| Compound | Symmetry | System | Theory | Remark | Result |
|---|---|---|---|---|---|
| BaZrAsPO8 | Cm, #8 | - | DFT-r2SCAN | - | theoretical bandgap 4.76 eV |
| HfZrCu2 | P4mm | on the lattice of HfZrAg2 | DFT-HSE06 | - | theoretical bandgap 0.00 eV |
| intermetallic VCrNi8 | P4/m, #83 | under biaxial strain of -1.2% in the (001) plane | DFT-r2SCAN | - | a 5.486 angstrom; unit cell dimension c 3.499 angstrom; volumetric mass density 9.024 g cm⁻³; average distance from each atom to its closest neighbor 2.440 angstrom; distance from chromium to the closest atom in its first coordination shell 2.440 angstrom; longest Cr bond length in the first coordination shell 2.454 angstrom |
| intermetallic Mg3Cu2 | P-3m1, #164 | - | DFT-HSE06 | doubtful: it includes the strain energy of another functional's geometry | formation energy per atom -0.03 eV per atom |
| MgLi2SiTe4 | I-42m | +2% uniaxial strain along [100], other dimensions held | DFT-HSE06 | - | theoretical bandgap 2.23 eV |
| intermetallic Sc2IrAg | Immm, #71 | - | PET-OMat-S (machine-learned potential) | - | cell volume per atom 18.3 Å^3/atom |
| PtTeCl2 | P-1, #2 | - | rev-vdW-DF2 | doubtful | formation energy per atom -0.54 eV per atom |
| rubidium magnesium silver telluride RbMgAgTe2 | I-4m2, #119 | under uniaxial strain of +1% in the [001] direction | DFT-PBEsol | - | theoretical smallest valence-to-conduction band gap at the same k-point 1.475 eV |